Computed values

Calculations on Pb2HfSnO6 [I4mm, no. 107] with DFT (PBEsol) yield an E_form of -2.08 eV/atom.
Calculations on TaNbO4 [Pmmm, no. 47] (+0.5% strain applied along the [010] axis) with r2SCAN meta-GGA yield a longest center-to-vertex distance in the Nb coordination polyhedron of 2.097 Å and an average transverse strain of -0.109 %.
With DFT-LDA, we obtain for CrTaN2 [P4/mmm, no. 123] (non-spin-polarized) an atomic volume of 9.3 Å³ per atom.
Calculations on Nb2PtS2Se4 [P3m1] with PET-OMAD-S (machine-learned potential) (remark: doubtful: it includes the strain energy of another functional's geometry) yield an E_form of -0.73 eV/atom.